compound  space group  case  theory  result
Zr4WCr  P4/mmm  on the lattice of Ta4WCr  PBEsol  average DOS within approximately ±0.2 eV of the Fermi level 1.305 states/eV per atom; spin polarisation in the vicinity of the Fermi level -3.50 %; highest spin magnetic moment among all atomic sites 0.572 μ_B
Zr2Nb2CN3  Cmmm, #65  -  PBEsol  average DOS within approximately ±0.2 eV of the Fermi level 0.369 states/eV per atom; G_VRH 166.5 GPa; VRH-averaged elastic modulus E 417.0 GPa; Poisson's ratio (Voigt–Reuss–Hill average) 0.252; longitudinal sound speed in the polycrystalline material 8.067 km/s; transverse wave speed c_T in a polycrystalline solid 4.645 km/s
intermetallic Ti5Ir  Cmmm, #65  -  HSE06  average DOS within approximately ±0.2 eV of the Fermi level 0.810 states/eV per atom
NiSbO2  C222_1, #20  uniaxial strain ∥ [100]: +2%  r²SCAN  average DOS within approximately ±0.2 eV of the Fermi level 0.116 states/eV per atom; spin polarisation in the vicinity of the Fermi level -60.69 %; highest spin magnetic moment among all atomic sites 1.065 μ_B; E_strain 1.379 meV atom⁻¹; stress along the uniaxial loading direction (positive for tension) 1.621 GPa